Computed values

Task: estimate the r2SCAN+rVV10 result for 2H-lead(II) iodide.
Answer: minimum Pb–I interatomic distance 3.24 Å

Q: What does DFT-r2SCAN give for GeHfS (space group P4/nmm)?
A: The first-neighbor distance r(Ge–Ge) is 2.56 Å and the minimum Hf–S interatomic distance is 2.70 Å.

Task: estimate the r2SCAN+rVV10 result for Au₂F₈Sb (space group C2/m).
Answer: minimum Sb–F interatomic distance 1.87 Å and minimum Au–F interatomic distance 1.91 Å

Q: What does r2SCAN+rVV10 give for rock-salt neptunium monoselenide?
A: The minimum Np–Se interatomic distance is 2.94 Å.

Q: What does DFT-r2SCAN give for ClH₃Li₄O₃ (space group P2₁/m)?
A: The minimum O–H interatomic distance is 0.96 Å, the minimum Li–O interatomic distance is 1.92 Å and the minimum Li–Cl interatomic distance is 2.39 Å.

Task: estimate the DFT-r2SCAN result for O₁₅S₂Sb₆ (space group Ccc2).
Answer: minimum O–S interatomic distance 1.46 Å and minimum Sb–O interatomic distance 1.99 Å

Task: estimate the DFT-r2SCAN result for O₂RbYb (space group R3̄m).
Answer: minimum Yb–O interatomic distance 2.27 Å and minimum Rb–O interatomic distance 2.89 Å

Q: What does DFT-r2SCAN give for GeO₅SrTi (space group P2₁/c)?
A: The minimum Ge–O interatomic distance is 1.76 Å, the minimum Ti–O interatomic distance is 1.80 Å and the minimum Sr–O interatomic distance is 2.45 Å.

Q: What does DFT-r2SCAN give for orthorhombic cobalt diselenide?
A: The minimum Co–Se interatomic distance is 2.42 Å.

Q: What does r2SCAN+rVV10 give for beta-selenium(IV) oxide (space group Pmc2₁)?
A: The minimum Se–O interatomic distance is 1.63 Å.

Q: What does DFT-r2SCAN give for Ba₂ClO₃Y (space group P4/nmm)?
A: The minimum Y–O interatomic distance is 2.15 Å, the minimum Ba–O interatomic distance is 2.50 Å and the minimum Y–Cl interatomic distance is 3.06 Å.

Q: What does r2SCAN+U give for manganese(II) hydrogen sulfate (Mn(HSO₄)₂) (space group P2₁/c)?
A: The minimum H–O interatomic distance is 0.99 Å, the minimum S–O interatomic distance is 1.45 Å and the minimum Mn–O interatomic distance is 2.15 Å.

Task: estimate the DFT-r2SCAN result for AgAlS₄Si (space group I4̄).
Answer: minimum Si–S interatomic distance 2.13 Å, minimum Al–S interatomic distance 2.27 Å and minimum Ag–S interatomic distance 2.55 Å

Task: estimate the DFT-r2SCAN result for benitoite-type KMgO₉P₃.
Answer: minimum P–O interatomic distance 1.49 Å, minimum Mg–O interatomic distance 2.07 Å and minimum K–O interatomic distance 2.78 Å

Task: estimate the DFT-r2SCAN result for yttrium mononitride (YN) (space group P6₃/mmc).
Answer: minimum Y–N interatomic distance 2.32 Å

Task: estimate the DFT-r2SCAN result for BaMo2O4(PO4)2 (space group P21/c).
Answer: minimum P–O interatomic distance 1.53 Å, minimum Mo–O interatomic distance 1.70 Å and minimum Ba–O interatomic distance 2.70 Å